Formula; Space group; System; Functional; Remark; Result
Nb3VPt4Si4; Pm; -; PET-OMat-S (machine-learned potential); -; incompressibility 208 GPa
Hf2Ti2SnS10; C2/m, monoclinic; at 6 GPa; CHGNet 0.3.0+D3(BJ) (machine-learned potential); -; cell volume per atom 18.3 Å³/atom
Ru5Rh; C2/m, monoclinic; -; r²SCAN+rVV10; -; electronic density of states near the Fermi level (within about 0.4 eV) 0.856 states/eV per atom
Sc3SnO2; P63/mmc; -; r2SCAN; -; cell volume per atom 14.7 Å³/atom
Ru2FeAl; Fm-3m; -1.6% biaxial strain in the (110) plane; TM; not the ground state; net spin moment 0.77 μB per atom
TiFeSi; P63/mmc, hexagonal; -; r2SCAN; -; electronic density of states near the Fermi level (within about 0.2 eV) 0.772 states/eV per atom
calcium zirconium trioxide; R-3c, rhombohedral; -; HSE06; -; calculated E_g (direct) 5.563 eV
La6In2AlGe; F222, orthorhombic; -; HSE06; -; electronic density of states near the Fermi level (within about 0.2 eV) 0.598 states/eV per atom
Hf5Zn2Al; I4/mmm, tetragonal; -; optB88-vdW; -; electronic density of states near the Fermi level (within about 0.2 eV) 0.843 states/eV per atom
GaAlBP3; Cm, monoclinic; -; PET-OMAD-S (machine-learned potential); -; incompressibility 100 GPa
In2F3; C2/m, monoclinic; -; SevenNet-l3i5 (machine-learned potential); -; incompressibility 37 GPa
Pd3Si4; R-3m; -; HSE06; doubtful: it includes the strain energy of another functional's geometry; formation energy per atom -0.38 eV per atom
Cd4ZnSTe4; R3m; -; r2SCAN; -; "C13 29.76 GPa; C33 77.84 GPa; C44 13.58 GPa; VRH Poisson's ratio 0.339; polycrystalline longitudinal sound velocity 3.450 km/s; shear sound speed (polycrystalline) 1.701 km/s"
RuGaCl6; R-3, rhombohedral; -3% (0001) biaxial strain; PBEsol+DMFT; -; "largest lasting magnetic moment of any d shell in the paramagnetic regime 0.888 μB; maximum equal-time d-shell moment 1.459 μB"
PbPr2Sc2O7; I4/mmm, tetragonal; -; MACE-MPA-0 (machine-learned potential); -; "C44 19.61 GPa; VRH Poisson's ratio 0.365; polycrystalline longitudinal sound velocity 5.538 km/s; shear sound speed (polycrystalline) 2.557 km/s; Debye temperature from elastic wave velocities 352.1 K"
titanium orthosilicate; I41/a, tetragonal; +3% uniaxial deformation along [110]; MACE-MPA-0 (machine-learned potential); -; cell volume per atom 9.2 Å³/atom
Tl2ZnF4; I4/mmm, tetragonal; -; BLYP; -; cell volume per atom 18.6 Å³/atom
MgSn2O3; P3m1, trigonal; -; r2SCAN; -; cell volume per atom 18.6 Å³/atom
Al7P2AsSb4; R3m, rhombohedral; same cell size and shape as Ga7P2AsSb4; PBEsol; -; conduction-band effective mass 0.14 m0
RbPrSe2; R-3m, rhombohedral; -; HSE06; doubtful: the run may have ended in a false, metastable or unconverged electronic or spin state; calculated band-gap energy 0.00 eV
TiMoSiC3; P3m1, trigonal; -; SCAN; doubtful: it includes the strain energy of another functional's geometry; formation energy per atom 0.03 eV per atom
BaAl2HfO6; P4/mmm, tetragonal; -; r2SCAN; -; cell volume per atom 10.4 Å³/atom
SrGeF; R-3m, rhombohedral; -; HSE06; -; calculated band-gap energy 1.11 eV
Mn3Ru3Pt2Ni2; P4mm, tetragonal; -; PBEsol; not the ground state; net spin moment 0.99 μB per atom
TiCo7; Fm-3m, cubic; -0.75% (001) biaxial strain; PBEsol; -; net spin moment 1.02 μB per atom
orthorhombic silicon(IV) sulfide; -; -; TASK; -; median optical transition energy 9.117 eV
Ca2I3Br; P-3m1, trigonal; -; PBEsol; -; C44 7.22 GPa
anatase TiO2; I41/amd; -1% biaxial strain in the (001) plane; PBEsol; -; "total energy per atom referenced to zero strain 2.022 meV atom⁻¹; average in-plane stress (tensile positive) -2.730 GPa"
GeSi7C2; Imm2, orthorhombic; -; HSE06; -; cell volume per atom 15.7 Å³/atom
NbRh5; Cmmm; -; WC; -; calculated band-gap energy 0.00 eV
Hf2Ge; I4/mcm, tetragonal; -3% uniaxial deformation along [110]; r²SCAN+D3(BJ)+SOC; -; "total energy per atom referenced to zero strain 12.92 meV atom⁻¹; uniaxial stress (tension positive) -7.372 GPa"
Cr2MoNb2N5; P1, triclinic; -; PBEsol; -; calculated band-gap energy 0.00 eV